Simulation summary

formula & case & theory & remark & result \\
\hline
bare Ru(0001) & reaction Ru(EtCp)2 → C14H17Ru* + H* (by C-H scission; Ru(EtCp)2 = bis(ethylcyclopentadienyl)ruthenium) at a full inhibitor layer of hexafluoroacetylacetone (enol) (bound by Hhfac → C5HO2F6* + ½ H2; 2.5 per nm²), less one molecule per cell,, 1.57 nm² cell & r2SCAN+rVV10 & - & d_TS(C–H), reacting atoms 1.62 Å; d_TS(H–Ru), reacting atoms 1.65 Å; d_TS(C–Ru), reacting atoms 2.38 Å \\
Mo(110) (clean surface) & reaction Mo(C6H6)2 → C12H11Mo* + H* (by C-H scission) at a full inhibitor layer of acetic acid (bound by AcOH → C2H3O* + O* + ½ H2; 3.9 per nm²), 1.54 nm² surface unit cell & r2SCAN+rVV10 & - & d_TS(C–H), reacting atoms 1.53 Å; d_TS(H–Mo), reacting atoms 1.84 Å; d_TS(C–Mo), reacting atoms 2.41 Å \\
W(110) (clean surface) & reaction Ru(EtCp)2 → C14H17Ru* + H* (by C-H scission; Ru(EtCp)2 = bis(ethylcyclopentadienyl)ruthenium) at a full inhibitor layer of ethanol (bound by EtOH → C2H5O* + ½ H2; 6.7 per nm²), 1.48 nm² surface unit cell & r2SCAN+rVV10 & an unconfirmed saddle & d_TS(C–H), reacting atoms 1.60 Å; d_TS(H–W), reacting atoms 2.11 Å; d_TS(C–W), reacting atoms 2.42 Å \\
Cu(111) (clean surface) & reaction Hf(OtBu)4 → C16H35HfO4* + H* (by C-H scission; Hf(OtBu)4 = tetrakis(tert-butoxo)hafnium) at a full inhibitor layer of acetylacetone (enol) (bound by Hacac → C5H7O2* + ½ H2; 2.7 per nm²), less one molecule per cell,, 1.48 nm² surface unit cell & r2SCAN+rVV10 & the inhibitors move aside, over an unknown barrier & d_TS(C–H), reacting atoms 1.76 Å; d_TS(H–Cu), reacting atoms 1.60 Å; d_TS(C–Cu), reacting atoms 2.15 Å \\
Pt(111) (clean surface) & reaction Hf(NMe2)4 → C8H23HfN4* + H* (by C-H scission; Hf(NMe2)4 = tetrakis(dimethylamido)hafnium) at a full inhibitor layer of trimethoxy(propyl)silane (bound by Si(nPr)(OMe)3 → SiC6H15O3* + ½ H2; 1.8 per nm²), 1.67 nm² surface unit cell & r2SCAN+rVV10 & - & d_TS(C–H), reacting atoms 1.33 Å; d_TS(H–Pt), reacting atoms 1.88 Å; d_TS(C–Pt), reacting atoms 3.18 Å \\
bare Co(0001) & reaction Ru(EtCp)2 → C14H17Ru* + H* (by C-H scission; Ru(EtCp)2 = bis(ethylcyclopentadienyl)ruthenium) at a full inhibitor layer of ethanol (bound by EtOH → C2H5O* + ½ H2; 5.4 per nm²), less one molecule per cell,, 1.47 nm² cell & r2SCAN+rVV10 & an unconfirmed saddle; the reference layer relaxed to a lower form & d_TS(C–H), reacting atoms 1.57 Å; d_TS(H–Co), reacting atoms 1.57 Å; d_TS(C–Co), reacting atoms 2.17 Å \\